According to DFT-r2SCAN, grain-boundary Cl in bcc Mo, S3 (111)[11̄0] symmetric tilt boundary (one solute per 0.69 nm² of boundary area) (remark: only its sign was checked against measurements) has a free-surface minus interface segregation energy per solute atom (Rice-Wang, negative = embrittling), with the most stable site on either fracture surface of -4.40 eV and a ΔW_sep per unit area with the solute on its preferred fracture surface, at the most stable site of -1.02 J/m2. At the r2SCAN+rVV10 level, a free-standing (10-10) film of 4 cation layers cut from wurtzite (P63mc) GaN (bare) (remark: the same calculation in HSE06 missed its lab check; the k-mesh can miss a band edge) shows an ionisation potential from the bulk valence band maximum averaged over the two faces of 6.09 eV. At the optB88-vdW//rev-vdW-DF2 level, NiCp adsorbed on Al/Ni-terminated NiAl(110) precovered with 2.4 Ni(Cp) per nm² (1.64 nm² cell) (remark: the same calculation in rev-vdW-DF2 missed its lab check on clean surfaces) shows a formation energy (reference species: Ni(s), CH₄(g), H₂(g)) of 5.60 eV. According to DFT-r2SCAN, the (Zr_Al–Hᵢ) defect complex in AlN (most stable geometry for each charge state) (remark: the pair may not be bound; not checked against measurements) has a charge-state +2 relaxation volume, Fermi level pinned to the valence band edge of 11.1 Å^3, a relaxation volume of the defect with charge +2, electron chemical potential at the CBM of 24.6 Å^3, a dΔE_f/dε for (001) in-plane biaxial strain (positive in tension), q = +2, ε_F = 0 at the VBM of -73 meV/%, a strain derivative of the defect formation energy for uniaxial stress along [100] (tensile strain positive), charge state +2, E_F at the VBM, minimum over defect orientations of -28 meV/% and an upper limit over orientations of the formation energy vs. tensile strain slope, uniaxial stress along [100], charge +2, Fermi energy at the valence band edge of -25 meV/%. According to DFT-HSE06, Moᵢ in Si (charge +1, spin 1/2, about C3v symmetry, nucleus: Mo with 10 Si at 2.43 to 2.80 Å, part of the defect and with the most spin) (remark: not checked against measurements; sensitive to the k-mesh) has a ⁹⁵Mo nuclear quadrupole coupling constant of -1.85 MHz and a η_Q of 0.00. According to DFT-r2SCAN, a Zn atom (bonded to 3 O; to 4 O without the defect; 2.76 Å from the defect) at an O vacancy (charge +2; the missing O was bonded to 1 Ga and 3 Zn; nearest metals Zn at 1.8 Å, Ga at 2.0 Å, Zn at 2.8 Å, Zn at 2.8 Å and In at 3.5 Å) in amorphous InGaZnO4 of low density (5.24 g/cm³) (remark: such values missed their lab check; a learned potential made the glass; includes a lasting rearrangement of the glass) has a ⁶⁷Zn NMR quadrupolar coupling parameter C_Q of 58.0 MHz and an asymmetry parameter η of the electric field gradient tensor of 0.17. According to r2SCAN ΔSCF on r2SCAN+rVV10 geometries, an F atom (bonded to W; F-W 1.95 Å; one of 2 alike) of intact adsorbed WF6 on pristine (001) facet of C54-type TiSi₂ (adsorption density 0.64 nm⁻²) (remark: not checked against measurements; the thin slab distorts; the surface is metastable, as it has a lower form; at best metastable, as a reacted form is lower) has a BE(F 1s) + Φ(adsorbate-free surface) − BE(F 1s, F bonded to W in WF₆ gas) of -6.22 eV, an initial-state part of BE(F 1s) + Φ(adsorbate-free surface) − BE(1s of W-bonded F in WF₆ gas) of -3.59 eV and a final-state component ΔE_final of the F 1s shift from F bonded to W in WF₆ gas, after addition of the work function of the surface without adsorbate of -2.63 eV. At the RPBE//rev-vdW-DF2 level, Al(C₂H₅)₂(CH₃)/Al₃Ti(110) (Al-terminated) (remark: the same calculation in rev-vdW-DF2 missed its lab check; some starts fell apart, so it may be short-lived) shows a binding energy to the surface (negative if bound) of 0.05 eV and a formation energy (reference species: Al(s), CH₄(g), H₂(g)) of 4.06 eV. At the ωB97M(2)//PBE0-D3(BJ) level, the gas-phase reaction CH3CCN(CH3)CH3 → CH3CCNCH3 + CH3 shows a ΔH_298K of reaction of 283.9 kJ/mol. According to PBEsol ΔSCF on r2SCAN+rVV10 geometries, a Cl atom (bonded to Ti; Cl-Ti 2.22 Å) of intact adsorbed TiCl4 on CoSi₂(111) (bare, Si-Co-Si termination) (adsorption density 0.91 nm⁻²) (remark: not checked against measurements; at best metastable, as a reacted form is lower) has a BE(Cl 2p3/2) + Φ(adsorbate-free surface) − BE(Cl 2p3/2, Cl bonded to Ti in TiCl₄ gas) of -2.58 eV. At the r2SCAN+rVV10 on r2SCAN geometries level, an extra Ru atom in amorphous Nb2O5 (Fermi level at mid-gap) (remark: not checked against measurements; a learned potential made the glass) shows a most stable charge state of 3 e. According to LC-ωPBE-D3(BJ)/SMD//B3LYP-D4, the formation of SiH(OOH)(SiH₃)₂ and H₂ from H₂O₂ and SiH₂(SiH₃)₂ in aqueous solution (in pure water, 1 M undissociated molecules, continuum solvation only) (remark: checked against only a few measurements) has a reaction Gibbs energy Δ_rG at 25 °C of -19.9 kJ/mol.